First-principles data

When the second intermediate in the aqueous cleavage of the W-O bond of WO2(OH)-OWO2OH (a cluster model of WO3) by oxalic acid (3 further explicit waters, etchant at 1 mol/L, a path on which the metal first binds the new group; at this point: with the bond whole and a new group other than water on the metal) is calculated with ωB97M-V/SMD//B3LYP-D4, the Wiberg bond index of the W–O bond to the leaving group is 0.78, the intrinsic atomic orbital (IAO) charge on the W center is 2.06 e and the IAO partial charge of the leaving oxygen atom is -0.78 e.
We ran HSE06 on r²SCAN geometries on an O atom (bonded to 1 Ga and 3 Zn; 2.51 Å from the defect) at an O vacancy (charge 0; the missing O was bonded to 1 Ga and 3 Zn; nearest metals Zn at 1.4 Å, Ga at 1.7 Å, Zn at 1.9 Å, Zn at 2.4 Å and Zn at 3.4 Å) in a-GaZnO (Ga:Zn = 1:2) (remark: such values missed their lab check; a learned potential made the glass; the sign means little, as η is near 1) and found that its C_Q (e²qQ/h) of ¹⁷O is -2.19 MHz.
We ran hybrid DFT (HSE06) on the Hf–S complex (Hf_Al–S_N) in wurtzite aluminum nitride (P6₃mc) (energetically preferred configuration in each charge state) (remark: not checked against measurements) and found that its defect relaxation volume for q = 0 is 21.1 Å³, its strain derivative of the formation energy in charge state 0 under tensile biaxial strain in the (001) plane is -428 meV/% and its strain coefficient of the formation energy for uniaxial stress along [100], tension positive, charge state q = 0 is -152 meV/%.
We ran r²SCAN ΔSCF on r²SCAN+rVV10 geometries on a C atom (bonded to 3 H and Al; one of 2 alike) of intact adsorbed AlMe2(OiPr) on bare, unpassivated (101) surface of the anatase polymorph of TiO₂ (at a coverage of 0.86/nm²) (remark: its lab check passed, but had no case like this) and found that its C 1s binding energy (referenced to the vacuum level of the adsorbate-free surface, calibrated to one measured line) is 288.43 eV.
When the reaction SiH4* → SiH3* + H* on Si-terminated TaSi2(10-12) precovered with 17.7 Ta per nm² (1.53 nm² cell) is calculated with RPBE//rev-vdW-DF2 (remark: the layer has a lower arrangement that the search missed; the clean surface's value is doubtful), the transition-state destabilization relative to the clean surface, both energies referenced to the gas (positive = less stable) is -2.01 eV.
We ran HSE06-D3(BJ)//r²SCAN+rVV10 on the ligand transfer F* + GaCl3 → Cl* + GaFCl2, which hands Cl to a top Hf atom (originally bonded to 5 F and 1 O) on amorphous HfO₂ with 6.7×10¹⁴ F atoms/cm² (surface unit cell of 1.19 nm²) (remark: not checked against measurements; one patch of a glass that a learned potential made; the surface is metastable, as it has a lower form) and found that its ΔE of the deepest bound state found vs. the separated reactants is -1.83 eV and its reaction energy from the most stable bound state found to the separated products is 2.40 eV.
When the ligand transfer F* + SiCl4 → Cl* + SiFCl3, which hands Cl to a top In atom (originally bonded to 6 F; already with 2 Cl in place of as many F) on InF3(01-12) (1.17 nm² cell) is calculated with rev-vdW-DF2//r²SCAN+rVV10 (remark: r2SCAN+rVV10 missed its lab check on barriers; a higher saddle may lie on the way; the saddle covers only a later part of the step), the intrinsic activation energy (relative to the adsorbed reactant) is 1.31 eV, the ΔETS (relative to the separated reactants) is 0.99 eV and the overall activation energy with desorption included, taken as the largest climb from any state to a later one is 1.31 eV.
We ran RPBE on a normal Ga–O bond near the interface of SiO₂ with the polar faces of GaN (0.0 Å into the GaN from interface 1, the Ga face, (0001), of GaN against SiO2, total charge 0, reaction: among the atoms of Ga-O + HF, a step that breaks Ga-O, Ga-F and O-H and forms Ga-F, Ga-O and O-H) (remark: one path at one site in one model; a more direct path may be much lower; may include a change elsewhere in the stack; not checked against measurements) and found that its apparent activation energy relative to the separated neutral site and gas-phase HF is -0.10 eV.
We ran rev-vdW-DF2 on the reaction SiHBr3* → SiBr3* + H* on Mo/Si-terminated tetragonal MoSi2(110) (remark: this method missed its lab check; it probably has a faster way to split; the saddle is mainly another motion than the bond's breaking) and found that its activation barrier relative to the adsorbed reactant is 0.30 eV and its ETS − E(gas-phase reactant) is -2.11 eV.
When the gas-phase dissociative ionization e⁻ + Hf(OMe)4(thf) → Hf(OMe)3(thf)⁺ + OCH3 + 2 e⁻ (thf: tetrahydrofuran) is calculated with r²SCAN-D4//ωB97X-D3(BJ) (remark: not checked against measurements), the thermodynamic threshold energy at 0 K is 8.79 eV.
When adsorbed OH on the Al/Ru-terminated (110) surface of RuAl (1.01 nm² surface supercell) is calculated with rev-vdW-DF2 (remark: not checked against measurements; the surface itself rearranges), the adsorbate formation energy averaged over the layer, 13.8 nm⁻², with chemical potentials set by H₂O(g) and H₂(g) is -0.69 eV and the adsorbate formation energy averaged over the layer, 15.8 nm⁻², with chemical potentials set by H₂O(g) and H₂(g) is -0.61 eV.
When the reaction Hf* + F* + Hdmae(g) → Hf(dmae)* + HF(g) (dmae = 2-dimethylaminoethoxide) at a top Hf atom (originally bonded to 6 F) on (100)-oriented HfF₄ surface (surface unit cell of 1.52 nm²) is calculated with RPBE//r²SCAN+rVV10 (remark: not checked against measurements), the ΔE of ligand uptake is 0.01 eV.
When C-site Cl in 4H-silicon carbide (4H polytype, hexagonal (h) C site, neutral, 1 unpaired electron(s), 1e20 defects/cm³, 300 K, relaxation-time approximation) is calculated with HSE06 (partly with r²SCAN force constants) + T-matrix and Boltzmann transport (remark: the same calculation in r2SCAN missed its lab check; leaves out scattering by the defect's spin or reorientation; from a small supercell, whose images affect the defect strongly), the ν at 50% cumulative κL is 2.7 THz and the phonon MFP at 50% thermal conductivity accumulation is 1800 nm.
When the band of the symmetric C-H stretch of CH3 bonded to C (3 modes per cell) at the reacting site after the step O-H* + Hf(OEt)4 → O-Hf(OEt)3* + EtOH on α-cristobalite SiO₂(101) slab bearing 4.9 single silanols (≡Si-OH) per square nanometer of surface (1.6 nm² supercell) is calculated with DFT (PBEsol) (remark: not checked against measurements; the product may have lower forms; rough, from few k-points), the absolute IR intensity A per cell (E ∥ surface, both directions summed) is 45 km/mol.
When Os on Ti's site in tetragonal SrTiO3 (I4/mcm) (charge -1, spin 1/2, about C4h symmetry, nucleus: Os with 6 O at 1.99 to 2.02 Å, part of the defect and with the most spin) is calculated with PBEsol on HSE06 geometries (remark: some of the distortion may be the host's own), the site spin magnetisation (Voronoi-cell integration) is 0.626 electrons.
We ran harmonic transition-state theory on r²SCAN+rVV10//rev-vdW-DF2 on the bond scission of adsorbed CH₃C(O)₂CHC(O)O that gives CH₃C(O)₂CC(O)O* and H* on rhodium (100) (remark: the same calculation in rev-vdW-DF2 missed its lab check on barriers) and found that its lg(k_fwd/s⁻¹) at 200 °C is 5.0, its lg(k_fwd/s⁻¹) at 300 °C is 6.6, its lg(k_fwd/s⁻¹) at 400 °C is 7.7 and its log10 of the reverse rate constant in s⁻¹ at 300 °C, per site at unit coverages is 5.6.